Relaxed structures from a DFT study of Au on Ir's site at the 1/2⟨110⟩ 60° dislocation in Ir (Fm-3m)

They can include metastable forms and reference structures, such as a clean host or a free molecule. Learned potentials proposed many of the starting structures, and made any amorphous part.

The defect in the dipole's cell (AuIr629), relaxed in PBEsol with the first 417 atoms held:
630
Lattice="41.2196 0 -0.6772 1.2199 26.5685 0.7014 0 0 8.1259" pbc="T T T"
Ir 29.19 1.041 -0.292
Ir 24.336 1.26 -0.314
Ir 30.854 3.17 -0.224
Ir 26.027 3.374 -0.24
Ir 32.51 5.323 -0.163
Ir 27.737 5.492 -0.171
Ir 22.82 5.698 -0.175
Ir 37.247 5.254 -0.142
Ir 34.148 7.5 -0.118
Ir 38.822 7.468 -0.115
Ir 29.502 7.641 -0.119
Ir 24.94 7.872 -0.109
Ir 20.484 8.04 -0.073
Ir 35.735 9.694 -0.085
Ir 40.367 9.702 -0.11
Ir 31.114 9.81 -0.072
Ir 26.536 10.019 -0.053
Ir 16.011 7.983 0.024
Ir 21.998 10.23 -0.01
Ir 32.693 11.983 -0.032
Ir 28.119 12.183 -0.007
Ir 23.564 12.403 0.025
Ir 29.71 14.351 0.036
Ir 17.475 10.246 0.074
Ir 19.005 12.484 0.07
Ir 25.146 14.57 0.064
Ir 15.953 14.682 0.139
Ir 20.551 14.695 0.09
Ir 31.289 16.51 0.081
Ir 26.728 16.74 0.107
Ir 22.118 16.889 0.12
Ir 12.946 10.178 0.213
Ir 14.444 12.432 0.158
Ir 11.351 14.57 0.23
Ir 28.342 18.902 0.157
Ir 23.715 19.074 0.159
Ir 30.177 21.048 0.21
Ir 25.382 21.24 0.206
Ir 11.497 7.925 0.259
Ir 9.859 12.287 0.304
Ir 31.897 23.159 0.285
Ir 27.056 23.379 0.269
Ir 28.732 25.497 0.338
Ir 23.893 25.694 0.313
Ir 8.376 9.992 0.387
Ir 2.274 7.549 0.544
Ir 6.922 7.704 0.468
Ir 3.773 9.811 0.503
Ir 0.762 5.301 0.563
Ir 5.506 5.436 0.586
Ir 8.803 3.365 0.669
Ir 10.305 5.602 0.677
Ir 12.145 1.304 0.775
Ir 17.028 1.386 0.948
Ir 13.699 3.519 0.879
Ir 21.9 1.357 1.022
Ir 18.641 3.585 1.041
Ir 31.609 0.943 1.074
Ir 26.766 1.15 1.052
Ir 33.252 3.097 1.143
Ir 28.447 3.265 1.122
Ir 23.597 3.489 1.104
Ir 15.245 5.711 1.092
Ir 34.88 5.274 1.2
Ir 39.614 5.263 1.228
Ir 30.131 5.398 1.186
Ir 25.317 5.599 1.183
Ir 20.22 5.746 1.175
Ir 36.484 7.469 1.239
Ir 41.159 7.496 1.235
Ir 31.819 7.558 1.235
Ir 27.206 7.746 1.238
Ir 18.258 8.008 1.315
Ir 22.705 7.995 1.259
Ir 33.421 9.737 1.276
Ir 38.051 9.682 1.26
Ir 28.818 9.905 1.289
Ir 24.265 10.141 1.319
Ir 34.992 11.925 1.309
Ir 30.401 12.073 1.334
Ir 19.733 10.259 1.379
Ir 25.842 12.299 1.363
Ir 21.284 12.469 1.398
Ir 31.987 14.239 1.375
Ir 27.432 14.466 1.405
Ir 22.851 14.649 1.43
Ir 13.752 7.978 1.495
Ir 15.216 10.219 1.49
Ir 16.726 12.467 1.462
Ir 13.652 14.636 1.533
Ir 18.251 14.704 1.465
Ir 29.015 16.632 1.451
Ir 24.428 16.827 1.468
Ir 15.171 16.891 1.512
Ir 19.802 16.921 1.481
Ir 30.62 18.785 1.506
Ir 26.037 19 1.513
Ir 16.707 19.131 1.51
Ir 21.382 19.122 1.511
Ir 13.537 21.285 1.504
Ir 18.272 21.353 1.531
Ir 15.081 23.522 1.514
Ir 11.82 25.629 1.454
Ir 12.154 12.372 1.579
Ir 27.77 21.151 1.564
Ir 23.007 21.306 1.554
Ir 29.471 23.274 1.63
Ir 24.653 23.467 1.613
Ir 19.867 23.557 1.579
Ir 16.652 25.742 1.564
Ir 21.483 25.749 1.647
Ir 9.222 7.81 1.74
Ir 10.664 10.097 1.656
Ir 31.159 25.386 1.703
Ir 26.309 25.604 1.682
Ir 6.079 9.893 1.807
Ir 3.131 5.362 1.928
Ir 4.603 7.618 1.871
Ir 1.461 9.747 1.895
Ir 7.892 5.521 1.958
Ir 9.719 1.218 2.072
Ir 11.224 3.461 2.081
Ir 14.583 1.353 2.225
Ir 19.468 1.397 2.347
Ir 16.165 3.555 2.34
Ir 12.782 5.647 2.277
Ir 29.19 1.041 2.416
Ir 24.336 1.26 2.395
Ir 21.138 3.581 2.435
Ir 30.854 3.17 2.485
Ir 26.027 3.374 2.469
Ir 32.51 5.323 2.546
Ir 27.737 5.492 2.538
Ir 17.706 5.741 2.507
Ir 22.82 5.698 2.534
Ir 37.247 5.254 2.567
Ir 34.148 7.5 2.59
Ir 38.822 7.468 2.594
Ir 29.502 7.641 2.589
Ir 24.94 7.872 2.6
Ir 20.484 8.04 2.636
Ir 35.735 9.694 2.624
Ir 40.367 9.702 2.598
Ir 31.114 9.81 2.636
Ir 16.011 7.983 2.732
Ir 26.536 10.019 2.656
Ir 21.998 10.23 2.698
Ir 32.693 11.983 2.677
Ir 28.119 12.183 2.702
Ir 23.564 12.403 2.733
Ir 29.71 14.351 2.745
Ir 17.475 10.246 2.783
Ir 19.005 12.484 2.778
Ir 25.146 14.57 2.772
Ir 15.953 14.682 2.848
Ir 20.551 14.695 2.799
Ir 31.289 16.51 2.79
Ir 26.728 16.74 2.816
Ir 17.486 16.921 2.847
Ir 22.118 16.889 2.828
Ir 12.688 23.464 2.837
Ir 12.946 10.178 2.922
Ir 14.444 12.432 2.867
Ir 11.351 14.57 2.938
Ir 12.857 16.839 2.896
Ir 28.342 18.902 2.866
Ir 14.371 19.093 2.871
Ir 19.045 19.142 2.863
Ir 23.715 19.074 2.867
Ir 30.177 21.048 2.919
Ir 25.382 21.24 2.915
Ir 15.905 21.333 2.87
Ir 20.639 21.343 2.898
Ir 17.475 23.554 2.904
Ir 14.233 25.7 2.857
Ir 11.497 7.925 2.968
Ir 9.859 12.287 3.013
Ir 31.897 23.159 2.993
Ir 27.056 23.379 2.977
Ir 22.258 23.529 2.953
Ir 28.732 25.497 3.046
Ir 23.893 25.694 3.022
Ir 19.07 25.762 2.969
Ir 8.376 9.992 3.096
Ir 6.922 7.704 3.177
Ir 3.773 9.811 3.212
Ir 0.762 5.301 3.272
Ir 5.506 5.436 3.295
Ir 2.274 7.549 3.253
Ir 8.803 3.365 3.377
Ir 10.305 5.602 3.386
Ir 12.145 1.304 3.484
Ir 13.699 3.519 3.587
Ir 17.028 1.386 3.657
Ir 21.9 1.357 3.731
Ir 18.641 3.585 3.749
Ir 31.609 0.943 3.783
Ir 26.766 1.15 3.761
Ir 28.447 3.265 3.831
Ir 23.597 3.489 3.813
Ir 15.245 5.711 3.801
Ir 33.252 3.097 3.852
Ir 34.88 5.274 3.908
Ir 39.614 5.263 3.937
Ir 30.131 5.398 3.894
Ir 25.317 5.599 3.892
Ir 20.22 5.746 3.883
Ir 36.484 7.469 3.947
Ir 41.159 7.496 3.944
Ir 31.819 7.558 3.943
Ir 27.206 7.746 3.947
Ir 18.258 8.008 4.023
Ir 22.705 7.995 3.968
Ir 33.421 9.737 3.985
Ir 38.051 9.682 3.968
Ir 28.818 9.905 3.998
Ir 24.265 10.141 4.028
Ir 34.992 11.925 4.018
Ir 30.401 12.073 4.043
Ir 19.733 10.259 4.088
Ir 25.842 12.299 4.071
Ir 21.284 12.469 4.106
Ir 31.987 14.239 4.084
Ir 27.432 14.466 4.114
Ir 22.851 14.649 4.139
Ir 13.752 7.978 4.203
Ir 15.216 10.219 4.199
Ir 16.726 12.467 4.17
Ir 13.652 14.636 4.241
Ir 18.251 14.704 4.174
Ir 29.015 16.632 4.16
Ir 24.428 16.827 4.177
Ir 15.171 16.891 4.221
Ir 19.802 16.921 4.19
Ir 30.62 18.785 4.215
Ir 26.037 19 4.222
Ir 16.707 19.132 4.218
Ir 21.382 19.122 4.219
Ir 13.537 21.285 4.213
Ir 18.272 21.353 4.239
Ir 15.081 23.522 4.222
Ir 11.82 25.629 4.163
Ir 12.154 12.372 4.288
Ir 27.77 21.151 4.273
Ir 23.007 21.306 4.263
Ir 29.471 23.274 4.339
Ir 24.653 23.467 4.322
Ir 19.867 23.557 4.287
Ir 16.652 25.742 4.273
Ir 9.222 7.81 4.449
Ir 10.664 10.097 4.365
Ir 31.159 25.386 4.411
Ir 26.309 25.604 4.39
Ir 21.483 25.749 4.355
Ir 6.079 9.893 4.516
Ir 3.131 5.362 4.637
Ir 4.603 7.618 4.579
Ir 1.461 9.747 4.604
Ir 7.892 5.521 4.667
Ir 9.719 1.218 4.78
Ir 11.224 3.461 4.79
Ir 14.583 1.353 4.933
Ir 16.165 3.555 5.048
Ir 12.782 5.647 4.985
Ir 29.19 1.041 5.125
Ir 24.336 1.26 5.103
Ir 19.468 1.397 5.056
Ir 21.138 3.581 5.144
Ir 30.854 3.17 5.194
Ir 26.027 3.374 5.178
Ir 27.737 5.492 5.246
Ir 17.706 5.741 5.216
Ir 22.82 5.698 5.243
Ir 32.51 5.323 5.254
Ir 37.247 5.254 5.275
Ir 34.148 7.5 5.299
Ir 38.822 7.468 5.302
Ir 29.502 7.641 5.298
Ir 24.94 7.872 5.308
Ir 20.484 8.04 5.344
Ir 35.735 9.694 5.333
Ir 40.367 9.702 5.307
Ir 31.114 9.81 5.345
Ir 16.011 7.983 5.441
Ir 26.536 10.019 5.365
Ir 21.998 10.23 5.407
Ir 32.693 11.983 5.385
Ir 28.119 12.183 5.411
Ir 23.564 12.403 5.442
Ir 17.475 10.246 5.492
Ir 19.005 12.484 5.487
Ir 29.71 14.351 5.454
Ir 25.146 14.57 5.481
Ir 20.551 14.695 5.508
Ir 31.289 16.51 5.499
Ir 26.728 16.74 5.525
Ir 22.118 16.889 5.537
Ir 12.688 23.464 5.546
Ir 12.946 10.178 5.63
Ir 14.444 12.432 5.576
Ir 11.351 14.57 5.647
Ir 15.953 14.682 5.556
Ir 12.857 16.839 5.605
Ir 17.486 16.921 5.556
Ir 28.342 18.902 5.574
Ir 14.371 19.093 5.58
Ir 19.045 19.142 5.572
Ir 23.715 19.074 5.576
Ir 30.177 21.048 5.628
Ir 25.382 21.24 5.623
Ir 15.905 21.333 5.579
Ir 20.639 21.343 5.607
Ir 17.475 23.554 5.613
Ir 14.233 25.7 5.565
Ir 11.497 7.925 5.676
Ir 9.859 12.287 5.722
Ir 31.897 23.159 5.702
Ir 27.056 23.379 5.686
Ir 22.258 23.529 5.662
Ir 23.893 25.694 5.73
Ir 19.07 25.762 5.678
Ir 8.376 9.992 5.804
Ir 28.732 25.497 5.755
Ir 6.922 7.704 5.885
Ir 3.773 9.811 5.921
Ir 0.762 5.301 5.981
Ir 5.506 5.436 6.003
Ir 2.274 7.549 5.961
Ir 8.803 3.365 6.086
Ir 10.305 5.602 6.094
Ir 12.145 1.304 6.192
Ir 13.699 3.519 6.296
Ir 17.028 1.386 6.366
Ir 21.9 1.357 6.439
Ir 31.609 0.943 6.492
Ir 26.766 1.15 6.47
Ir 28.447 3.265 6.539
Ir 23.597 3.489 6.521
Ir 18.641 3.585 6.458
Ir 15.245 5.711 6.509
Ir 33.252 3.097 6.561
Ir 34.88 5.274 6.617
Ir 39.614 5.263 6.645
Ir 30.131 5.398 6.603
Ir 25.317 5.599 6.6
Ir 20.22 5.746 6.592
Ir 36.484 7.469 6.656
Ir 41.159 7.496 6.652
Ir 31.819 7.558 6.652
Ir 27.206 7.746 6.655
Ir 18.258 8.008 6.732
Ir 22.705 7.995 6.677
Ir 33.421 9.737 6.694
Ir 38.051 9.682 6.677
Ir 28.818 9.905 6.707
Ir 24.265 10.141 6.737
Ir 34.992 11.925 6.726
Ir 19.733 10.259 6.796
Ir 30.401 12.073 6.752
Ir 25.842 12.299 6.78
Ir 21.284 12.469 6.815
Ir 31.987 14.239 6.792
Ir 27.432 14.466 6.823
Ir 22.851 14.649 6.848
Ir 13.752 7.978 6.912
Ir 15.216 10.219 6.908
Ir 16.726 12.467 6.879
Ir 18.251 14.704 6.882
Ir 29.015 16.632 6.869
Ir 24.428 16.827 6.886
Ir 15.171 16.891 6.929
Ir 19.802 16.921 6.899
Ir 30.62 18.785 6.923
Ir 26.037 19 6.931
Ir 16.707 19.132 6.927
Ir 21.382 19.122 6.928
Ir 13.537 21.285 6.922
Ir 18.272 21.353 6.948
Ir 15.081 23.522 6.931
Ir 11.82 25.629 6.871
Ir 12.154 12.372 6.997
Ir 13.652 14.636 6.95
Ir 27.77 21.151 6.981
Ir 23.007 21.306 6.971
Ir 29.471 23.274 7.048
Ir 24.653 23.467 7.03
Ir 19.867 23.557 6.996
Ir 16.652 25.742 6.982
Ir 10.664 10.097 7.074
Ir 31.159 25.386 7.12
Ir 26.309 25.604 7.099
Ir 21.483 25.749 7.064
Ir 9.222 7.81 7.158
Ir 6.079 9.893 7.224
Ir 3.131 5.362 7.346
Ir 4.603 7.618 7.288
Ir 1.461 9.747 7.313
Ir 7.892 5.521 7.376
Ir 9.719 1.218 7.489
Ir 11.224 3.461 7.498
Ir 14.583 1.353 7.642
Ir 12.782 5.647 7.694
Ir 19.468 1.397 7.765
Ir 16.165 3.555 7.757
Ir 21.138 3.581 7.852
Ir 17.706 5.741 7.925
Ir 12.857 16.839 8.313
Ir 17.486 16.921 8.265
Ir 14.371 19.093 8.289
Ir 19.045 19.142 8.28
Ir 15.905 21.333 8.287
Ir 20.639 21.343 8.316
Ir 12.688 23.464 8.254
Ir 17.475 23.554 8.321
Ir 14.233 25.7 8.274
Ir 22.258 23.529 8.371
Ir 19.07 25.762 8.387
Ir 34.017 0.877 -0.264
Ir 38.841 0.859 -0.199
Ir 35.641 3.06 -0.196
Ir 40.431 3.062 -0.126
Ir 37.291 11.899 -0.065
Ir 38.825 14.131 -0.057
Ir 40.338 16.368 -0.081
Ir 41.795 18.584 -0.068
Ir 34.265 14.157 0.002
Ir 35.821 16.351 0.026
Ir 37.306 18.576 0.084
Ir 32.864 18.651 0.138
Ir 35.188 20.875 0.211
Ir 40.151 20.874 0.225
Ir 36.807 23.02 0.328
Ir 5.27 12.09 0.445
Ir 6.761 14.386 0.358
Ir 3.665 16.474 0.44
Ir 41.708 23.097 0.437
Ir 38.447 25.219 0.412
Ir 33.589 25.284 0.362
Ir 2.173 14.211 0.509
Ir 2.462 0.944 0.618
Ir 3.995 3.189 0.612
Ir 0.671 11.95 0.55
Ir 7.293 1.125 0.683
Ir 36.426 0.853 1.112
Ir 38.033 3.052 1.183
Ir 41.104 14.154 1.25
Ir 39.59 11.912 1.264
Ir 36.545 14.121 1.332
Ir 38.082 16.35 1.334
Ir 2.131 25.252 1.301
Ir 33.556 16.403 1.412
Ir 39.547 18.61 1.386
Ir 5.502 23.214 1.426
Ir 6.998 25.459 1.397
Ir 35.086 18.573 1.471
Ir 12.038 19.034 1.535
Ir 4.075 20.953 1.502
Ir 8.807 21.143 1.5
Ir 10.296 23.389 1.466
Ir 9.054 14.484 1.645
Ir 10.547 16.768 1.583
Ir 7.399 18.869 1.619
Ir 32.627 20.939 1.566
Ir 37.744 20.86 1.573
Ir 7.565 12.187 1.733
Ir 5.952 16.58 1.703
Ir 39.286 23.044 1.717
Ir 34.331 23.053 1.656
Ir 36.018 25.225 1.738
Ir 4.468 14.288 1.788
Ir 2.826 18.662 1.822
Ir 40.892 25.242 1.82
Ir 0.053 0.874 1.919
Ir 1.601 3.115 1.94
Ir 2.972 12.01 1.857
Ir 1.386 16.399 1.885
Ir 4.874 1.031 2.007
Ir 6.398 3.274 1.993
Ir 34.016 0.877 2.445
Ir 1.468 20.953 2.389
Ir 38.849 0.85 2.509
Ir 35.642 3.058 2.513
Ir 40.429 3.064 2.582
Ir 37.292 11.901 2.644
Ir 40.341 16.375 2.63
Ir 41.808 18.637 2.626
Ir 38.824 14.13 2.652
Ir 34.265 14.157 2.711
Ir 35.822 16.351 2.734
Ir 3.073 23.084 2.732
Ir 4.56 25.351 2.717
Ir 37.309 18.573 2.79
Ir 32.864 18.651 2.847
Ir 7.899 23.307 2.799
Ir 9.411 25.547 2.78
Ir 9.713 18.961 2.92
Ir 35.232 20.877 2.919
Ir 40.22 20.877 2.933
Ir 6.438 21.056 2.862
Ir 11.178 21.22 2.858
Ir 8.244 16.681 2.99
Ir 5.097 18.771 3.05
Ir 36.819 23.032 3.037
Ir 6.761 14.382 3.067
Ir 3.666 16.48 3.142
Ir 41.752 23.074 3.132
Ir 38.448 25.226 3.118
Ir 33.589 25.285 3.07
Ir 5.271 12.088 3.153
Ir 2.173 14.21 3.219
Ir 2.461 0.942 3.326
Ir 3.995 3.189 3.321
Ir 0.671 11.951 3.26
Ir 7.292 1.123 3.392
Ir 36.427 0.852 3.822
Ir 38.033 3.052 3.891
Ir 39.59 11.912 3.972
Ir 36.545 14.122 4.041
Ir 41.103 14.155 3.959
Ir 38.082 16.351 4.042
Ir 2.138 25.256 4.013
Ir 33.556 16.403 4.121
Ir 39.547 18.616 4.09
Ir 5.49 23.211 4.131
Ir 6.993 25.456 4.105
Ir 35.086 18.574 4.179
Ir 12.037 19.034 4.243
Ir 4.035 20.955 4.197
Ir 8.801 21.143 4.208
Ir 10.3 23.389 4.174
Ir 10.547 16.768 4.292
Ir 7.4 18.869 4.326
Ir 32.627 20.939 4.271
Ir 37.722 20.861 4.274
Ir 7.565 12.187 4.442
Ir 9.054 14.484 4.354
Ir 5.953 16.578 4.409
Ir 39.278 23.048 4.417
Ir 34.331 23.055 4.361
Ir 36.019 25.224 4.447
Ir 4.467 14.291 4.496
Ir 2.829 18.646 4.543
Ir 40.885 25.246 4.528
Ir 0.051 0.873 4.627
Ir 1.601 3.114 4.649
Ir 2.973 12.009 4.565
Ir 1.383 16.404 4.587
Ir 4.871 1.028 4.714
Ir 6.397 3.273 4.702
Ir 1.429 20.917 5.035
Ir 34.017 0.877 5.153
Ir 38.841 0.86 5.216
Ir 35.641 3.059 5.222
Ir 40.431 3.063 5.291
Ir 40.338 16.372 5.337
Ir 41.796 18.624 5.343
Ir 37.292 11.901 5.352
Ir 38.822 14.129 5.361
Ir 34.265 14.157 5.419
Ir 35.822 16.352 5.443
Ir 4.551 25.343 5.424
Ir 37.308 18.574 5.498
Ir 3.042 23.064 5.454
Ir 7.9 23.307 5.505
Ir 9.41 25.546 5.488
Ir 32.864 18.651 5.555
Ir 9.712 18.96 5.629
Ir 35.193 20.877 5.632
Ir 40.136 20.874 5.628
Ir 6.432 21.056 5.563
Ir 11.175 21.22 5.566
Ir 8.244 16.681 5.699
Ir 36.808 23.022 5.747
Ir 6.761 14.384 5.776
Ir 5.104 18.764 5.754
Ir 41.697 23.1 5.815
Ir 38.445 25.22 5.829
Ir 33.588 25.284 5.778
Ir 5.27 12.091 5.861
Ir 2.173 14.209 5.927
Ir 3.667 16.473 5.85
Ir 2.46 0.941 6.034
Ir 3.995 3.188 6.03
Ir 0.671 11.951 5.968
Ir 7.293 1.124 6.101
Ir 36.427 0.85 6.53
Ir 38.035 3.048 6.601
Ir 39.59 11.912 6.681
Ir 36.545 14.122 6.75
Ir 41.104 14.153 6.666
Ir 2.133 25.246 6.723
Ir 33.557 16.403 6.829
Ir 38.081 16.351 6.75
Ir 39.546 18.62 6.806
Ir 5.499 23.216 6.835
Ir 7 25.458 6.812
Ir 35.088 18.573 6.888
Ir 4.112 20.945 6.91
Ir 8.807 21.143 6.914
Ir 10.298 23.39 6.882
Ir 10.547 16.768 7
Ir 7.401 18.869 7.036
Ir 12.038 19.034 6.952
Ir 32.639 20.942 6.981
Ir 37.743 20.86 6.987
Ir 9.054 14.484 7.062
Ir 5.952 16.58 7.121
Ir 39.304 23.046 7.131
Ir 34.336 23.059 7.071
Ir 7.565 12.187 7.151
Ir 4.468 14.287 7.205
Ir 2.851 18.613 7.224
Ir 36.017 25.224 7.156
Ir 40.897 25.244 7.238
Ir 0.048 0.873 7.335
Ir 2.972 12.011 7.274
Ir 1.382 16.41 7.296
Ir 4.87 1.027 7.423
Ir 1.601 3.115 7.357
Ir 6.399 3.276 7.41
Au 1.497 20.938 7.788
Ir 4.568 25.354 8.134
Ir 3.126 23.118 8.161
Ir 7.9 23.306 8.215
Ir 9.412 25.547 8.197
Ir 9.713 18.96 8.339
Ir 6.444 21.056 8.281
Ir 11.174 21.22 8.275
Ir 8.244 16.681 8.408
Ir 5.098 18.778 8.467
